Cu₂ZrP₂ (P3̄m1) (+3% uniaxial strain along [0001]) was studied in r²SCAN, where its electronic DOS in a window of about ±0.2 eV centered on the Fermi energy equals 0.143 states/eV per atom, its energy relative to the unstrained structure equals 8.323 meV per atom and its applied uniaxial stress (σ > 0 for tension) equals 5.666 GPa.

Rh2CuAl (P4mm) was studied in HSE06, where its electronic DOS in a window of about ±0.2 eV centered on the Fermi energy equals 0.495 states/eV per atom and its average band velocity magnitude at EF equals 4.985 10⁵ m/s.

AlNiP (I4/mmm) was studied in r²SCAN, where its electronic DOS in a window of about ±0.2 eV centered on the Fermi energy equals 0.388 states/eV per atom, its direction-averaged Drude plasma frequency equals 5.167 eV, its in-plane Drude plasma frequency equals 5.537 eV, its free-carrier plasma energy in the c direction equals 4.331 eV, its bulk resistivity × MFP, directional mean equals 11.59 10⁻¹⁶ Ω m² and its basal-plane ρλ equals 10.68 10⁻¹⁶ Ω m².

Within optPBE-vdW, CaPtGe (Imm2) (at 1.5 GPa) is found to have an electronic DOS in a window of about ±0.2 eV centered on the Fermi energy of 0.365 states/eV per atom.

CaAgAs (I4/mmm) (on the lattice of CaLiAs) was studied in optB86b-vdW, where its electronic DOS in a window of about ±0.2 eV centered on the Fermi energy equals 0.466 states/eV per atom.

Within LDA (VWN), LaAuAlSi2 (I4mm) is found to have an electronic DOS in a window of about ±0.2 eV centered on the Fermi energy of 0.267 states/eV per atom.

Ti₂AlC (R3̄m) (-1.5% biaxial strain in the (11-20) plane) was studied in r²SCAN+rVV10, where its electronic DOS in a window of about ±0.2 eV centered on the Fermi energy equals 0.320 states/eV per atom, its average band velocity magnitude at EF equals 4.382 10⁵ m/s, its energy relative to the unstrained structure equals 6.894 meV per atom and its avg. in-plane stress (+ = tension) equals -5.412 GPa.

magnesium acetylide (MgC₂) (P6/mmm) (on the lattice of MgB2) was studied in r²SCAN, where its electronic DOS in a window of about ±0.2 eV centered on the Fermi energy equals 0.410 states/eV per atom, its average band velocity magnitude at EF equals 7.709 10⁵ m/s, its direction-averaged Drude plasma frequency equals 8.927 eV, its in-plane Drude plasma frequency equals 10.39 eV, its free-carrier plasma energy in the c direction equals 4.809 eV and its bulk resistivity × MFP, directional mean equals 5.471 10⁻¹⁶ Ω m².

CuSnS3 (R-3) (-1.5% uniaxial strain along [0001]) was studied in r²SCAN-L, where its electronic DOS in a window of about ±0.2 eV centered on the Fermi energy equals 0.741 states/eV per atom.

Within r²SCAN, MoCo₂ (Immm) is found to have an electronic DOS in a window of about ±0.2 eV centered on the Fermi energy of 0.851 states/eV per atom, an average band velocity magnitude at EF of 3.390 10⁵ m/s, a spin polarisation of the electronic states near the Fermi level of -42.27 % and a largest single-site spin moment (m_max) of 1.384 μ_B.

Within r²SCAN+SOC, VHfTaC₃ (Imm2) is found to have an electronic DOS in a window of about ±0.2 eV centered on the Fermi energy of 0.380 states/eV per atom.

Within HSE06, YZn6Sb (P4/mmm) (on the lattice of YPd6Sb) is found to have an electronic DOS in a window of about ±0.2 eV centered on the Fermi energy of 0.391 states/eV per atom.